Simulation summary

formula; space group; system; method; remark; result
Ca1 Zn2; P63/mmc, hexagonal; Sn as a dilute alloying solute; r2SCAN; "it replaces Zn; with a chemical potential of -0.34 eV for the replaced atom"; enthalpy of solution from the pure element -0.93 eV
B2 ruthenium monosilicide; -; Ir as a dilute alloying solute; r2SCAN; "it replaces Ru; with a chemical potential of -0.78 eV for the replaced atom"; enthalpy of solution from the pure element -0.19 eV
hexagonal Sb2Te; P-3m1; dilute La solute; r2SCAN+rVV10; "it replaces Sb; with a chemical potential of 0.0 eV for the replaced atom"; enthalpy of solution from the pure element -3.49 eV
Fe2 Sc3 Si3; Cmcm, orthorhombic; Sb as a dilute alloying solute; r2SCAN; "it replaces Si; with a chemical potential of -1.07 eV for the replaced atom"; enthalpy of solution from the pure element -1.14 eV
Cu1 Nb4 Si1; P4/mcc, tetragonal; Mg as a dilute alloying solute; r2SCAN; "it replaces Nb; with a chemical potential of 0.0 eV for the replaced atom"; enthalpy of solution from the pure element 0.98 eV
Ge1 Ni4 Si3; P21/m, monoclinic; Ag as a dilute alloying solute; r2SCAN; "it replaces Si; with a chemical potential of -0.31 eV for the replaced atom"; enthalpy of solution from the pure element 1.26 eV
orthorhombic platinum silicide; -; As as a dilute alloying solute; r2SCAN; "it replaces Si; with a chemical potential of -0.44 eV for the replaced atom"; enthalpy of solution from the pure element 0.85 eV
fcc platinum; -; Ge as a dilute alloying solute; r2SCAN; it replaces Pt; "enthalpy of solution from the pure element -0.80 eV; solution energy at the solubility limit 0.49 eV; change in volume on solute incorporation -0.6 Å³ per solute atom; maximum binding energy between the solute and a neighbouring vacancy 0.27 eV"
Fe3 Ge1; Pm-3m, cubic; P as a dilute alloying solute; r2SCAN; "it replaces Ge; with a chemical potential of -0.2 eV for the replaced atom"; enthalpy of solution from the pure element -0.52 eV
HfMn6Sn6; P6/mmm; dilute Cu solute; r2SCAN; "it replaces Mn; with a chemical potential of -0.1 eV for the replaced atom"; enthalpy of solution from the pure element 0.25 eV
fcc aluminum; -; Si as a dilute alloying solute; r2SCAN; it replaces Al; "enthalpy of solution from the pure element 0.60 eV; solution energy at the solubility limit 0.60 eV; change in volume on solute incorporation -2.4 Å³ per solute atom; maximum binding energy between the solute and a neighbouring vacancy 0.09 eV"
ThCr2Si2-type SrCo2Si2; -; Nb as a dilute alloying solute; r2SCAN; "it replaces Co; with a chemical potential of -0.22 eV for the replaced atom"; enthalpy of solution from the pure element 1.11 eV
C1 Co3 Sc1; Pm-3m, cubic; V as a dilute alloying solute; r2SCAN; "it replaces Co; with a chemical potential of 0.0 eV for the replaced atom"; enthalpy of solution from the pure element -0.05 eV
A15 Mo3Ge; Pm-3n; dilute Ga solute; r2SCAN; "it replaces Ge; with a chemical potential of -0.62 eV for the replaced atom"; enthalpy of solution from the pure element -0.84 eV
Mn2 Nb1; P63/mmc, hexagonal; Sn as a dilute alloying solute; r2SCAN; "it replaces Nb; with a chemical potential of -0.17 eV for the replaced atom"; enthalpy of solution from the pure element -0.15 eV
tetrapalladium sulfide (Pd4S); P-421c, tetragonal; dilute O_S center; r2SCAN; with a chemical potential of -1.09 eV for the replaced atom; enthalpy of solution from the pure element 0.68 eV